Within BEEF-vdW on rescaled rev-vdW-DF2 geometries, Ga in place of one Ni atom in the top plane of the Ni-terminated δ-Ni2Si(100) surface (axes b < a < c) (remark: the same calculation in rev-vdW-DF2 missed its lab check on pure metals) is found to have a ΔE_seg (this site minus the equivalent site at 4.4 Å depth) of -1.71 eV.

Cu on Ti's site at the coherent twin boundary through the cations on (111) in titanium nitride (TiN) in Fm-3m, #225 was studied in DFT-r2SCAN (remark: not checked against measurements; the reference site may not be converged), where its segregation energy at the site closest to the fault plane (negative = bound) equals 0.262 eV, its segregation energy at the lowest-energy site near the fault (negative = bound) equals 0.050 eV and its change in fault energy per 1% of sites, estimated for a dilute random solid solution equals 7.9 mJ/m².

Within DFT-r2SCAN, Bi on N's site at the I2 stacking fault on (0001) in gallium nitride (GaN) in P6_3mc, #186 (q = 0) (remark: not checked against measurements) is found to have a segregation energy at the site closest to the fault plane (negative = bound) of -0.129 eV and a change in fault energy per 1% of sites, estimated for a dilute random solid solution of -2.1 mJ/m².

Within r²SCAN+rVV10 on rescaled rev-vdW-DF2 geometries, I_Si in IrSi(011) (Si termination, depth 2.7 Å) (lattice constants ordered b < a < c) (remark: the same calculation in rev-vdW-DF2 missed its lab check on pure metals; a whole plane shifted sideways, so it may depend on the slab's size; reference state: a whole plane shifted sideways, so it may depend on the slab's size) is found to have a ΔE_seg (this site minus the equivalent site at 4.5 Å depth) of 0.63 eV.

Sc on Ru's site at the top of the slip by [001] on (110) in RuAl intermetallic in Pm-3m, #221 was studied in PBEsol on r²SCAN geometries (remark: not checked against measurements; the reference site may not be converged; the straight path's top, though a path that relaxes sideways is lower), where its segregation energy at the site closest to the fault plane (negative = bound) equals -0.695 eV.

Si on Zr's site at the I2 stacking fault on (0001) in Zr in P6_3/mmc, #194 was studied in RPBE on r²SCAN geometries (remark: not checked against measurements), where its segregation energy at the site closest to the fault plane (negative = bound) equals -0.342 eV.

S on N's site at the inversion domain boundary of the type IDB* on (10-10) in aluminum nitride (AlN) in P6_3mc, #186 (q = +1) was studied in HSE06 on r²SCAN geometries (remark: not checked against measurements), where its segregation energy at the site closest to the fault plane (negative = bound) equals 0.078 eV and its segregation energy at the lowest-energy site near the fault (negative = bound) equals -0.072 eV.

Within DFT-r2SCAN, S on O's site at the I2 stacking fault on (0001) in zinc oxide (ZnO) in P6_3mc, #186 (q = 0) (remark: not checked against measurements) is found to have a segregation energy at the site closest to the fault plane (negative = bound) of -0.093 eV and a change in fault energy per 1% of sites, estimated for a dilute random solid solution of -1.1 mJ/m².